Simulation summary

Ba4ZnBi5 (C2/m) by r2SCAN (remark: doubtful: the cell and its end members may not have kept one structure) -> E_mix (ref. Ba2Zn3 and Ba2Bi3, both Immm) -34.46 meV atom⁻¹
Ba4Zn5Bi (C2/m) by HSE06 (remark: doubtful: the cell and its end members may not have kept one structure) -> E_mix (ref. Ba2Zn3 and Ba2Bi3, both Immm) 9.532 meV atom⁻¹